Calculated properties

crystal; system; method; remark; result
zinc blende silicon carbide; substitutional cadmium impurity at the silicon site, charge state -2, free-carrier scattering neglected; PBEsol (partly with r²SCAN force constants) + T-matrix and Boltzmann transport; "the same calculation in r2SCAN missed its lab check on dopants that give free carriers; the defect's scattering is probably a little low; may not be converged in the phonon mesh; from a small supercell, whose images affect the defect strongly"; "defect density threshold for 10% suppression of κph at T = 300 K 1.7e+18 per cm³; defect density threshold for 50% suppression of κph at T = 300 K 5.1e+19 per cm³"
Au diffusion in bulk fcc Cu; -; DFT-r2SCAN; this method missed its lab check; "excess energy of Au on a substitutional site over the most favorable Au configuration there 0.00 eV; energy of substitutional Au paired with an Cu-site vacancy, relative to the lowest-energy Au state there 0.99 eV"
Si (silicon); substitutional cobalt atom, lowest-energy structure taken separately for each charge; DFT-HSE06; -; "hydrostatic strain-induced shift in formation energy for charge state q = 0 at ΔV/V = -1.5% -28 meV; hydrostatic strain-induced shift in formation energy for charge state q = 0 at ΔV/V = +1.5% 20 meV; ΔEf at -2% biaxial strain in the (001) plane, lowest-energy defect orientation, q = 0 -307 meV; ΔEf at +2% biaxial strain in the (001) plane, lowest-energy defect orientation, q = 0 -82 meV; ΔE_form (-1% strain, uniaxial stress ∥ [110], q = 0, most stable orientation) -62 meV; ΔE_form (+1% strain, uniaxial stress ∥ [110], q = 0, most stable orientation) -32 meV"
bare W(110); "HfCl4 adsorbed on a full inhibitor layer of hexanethiol (bound by HexSH → C6H13S* + ½ H2; 6.1 per nm²), 1.48 nm² cell, gas at 10 Pa"; transition-state theory on r²SCAN+rVV10; "not checked against measurements; with estimated vibrations"; log10 of the equilibrium site occupancy (fraction of sites) by the intact molecule at 250 °C, neglecting reactions -10.8
the gas-phase reaction AuMe3(PMe3) + HF → AuMe2F(PMe3) + CH4; -; ωB97M-V//PBE0-D3(BJ); not checked against measurements; "reaction enthalpy change, ΔH_rxn (298 K) -64.8 kJ/mol; G(products) − G(reactants) at 298 K and 1 bar -65 kJ/mol; G(products) − G(reactants) at 500 K and 1 bar -65 kJ/mol; G(products) − G(reactants) at 700 K and 1 bar -63 kJ/mol"
the gas-phase reaction CH3C(CH2)NCCH2 → CH3CCH2 + CH2CN; -; RPBE//PBE0-D3(BJ); not checked against measurements; molar enthalpy of reaction at 298 K 241.5 kJ/mol
isolated neutral B–Sb atom pair; lowest-lying electronic state obtained; scalar-relativistic r²SCAN; -; "energy of the HOMO with the atoms 0.4 Å apart -6.68 eV; energy of the HOMO with the atoms 0.45 Å apart -7.54 eV; energy of the HOMO with the atoms 0.5 Å apart -7.31 eV; energy of the HOMO with the atoms 0.6 Å apart -7.40 eV; energy of the HOMO with the atoms 0.7 Å apart -7.64 eV; energy of the HOMO with the atoms 0.8 Å apart -7.86 eV"
pristine TiN(100); "reaction [C4H4N]* + Ru(tmm)(CO)3 → [C4H4N]Ru(tmm)(CO)2* + CO (Ru(tmm)(CO)3 = tricarbonyl(trimethylenemethane)ruthenium) at a full inhibitor layer of pyrrole (bound by pyrrole → C4H4N* + ½ H2; 3.9 per nm²), less one molecule per cell,, simulation cell cross-section 1.78 nm²"; rev-vdW-DF2//r²SCAN+rVV10; not checked against measurements; "energy change of reaction from isolated reactants to adsorbed products 0.66 eV; ΔE_rxn (separated reactants → separated products) 0.24 eV"
process H2O2 + Si(OH)2(GeH3)2 → H2O + Si(OH)2(GeH3)(OGeH3) in the aqueous phase; 1 M undissociated species in pure water, implicit solvent only; ωB97M-V/C-PCM//B3LYP-D4; checked against only a few measurements; ΔG at 25 °C -467.3 kJ/mol
the gas-phase dissociative ionization e⁻ + SF4Br → SF3Br⁺ + F + 2 e⁻; -; CCSD(T)//ωB97X-D3(BJ); "not checked against measurements; a species has a lower, rearranged form; the neutral has a lower form"; thermodynamic energy threshold E_thr at 0 K 11.07 eV
the reaction Al(CH3)3* + RhCl(PF3)2* → Al(CH3)3Cl* + Rh(PF3)2* on Rh(211); -; RPBE//rev-vdW-DF2; "this method puts whole depositions too far uphill; a bond is so stretched that an adsorbate may be little more than its pieces; a pose with a barely broken bond is lower"; ΔrE for separately adsorbed species 0.05 eV
amorphous InGaZnO4; "O atom (of a hydroxyl; neighbours Zn at 1.96 Å (which has 5 O), Zn at 2.10 Å (4 O), In at 2.25 Å (5 O); H at 0.978 Å; 0.98 Å from the defect) at interstitial H (charge -1; as a hydroxyl; nearest metals Zn at 2.4 Å, In at 2.6 Å, In at 2.6 Å, Zn at 2.8 Å and In at 3.2 Å)"; r²SCAN ΔSCF; "a learned potential made the glass; it may ionize in a larger cell; metals trap two of the electrons, and in HSE06 such forms are almost never as stable as charge +1; includes a lasting rearrangement of the glass; without the cell's charged background, about 0.2 eV higher per unit of positive charge"; O 1s BE shift vs. mean O BE of the defect-free film 1.36 eV